DFT results

monoclinic BaTi2AlO6 in Cm, No. 8 by PBEsol+DMFT -> long-time d-shell moment in the paramagnet (maximum over sites) 0.985 μ_B, maximum short-time (τ = 0) d-shell moment 1.384 μ_B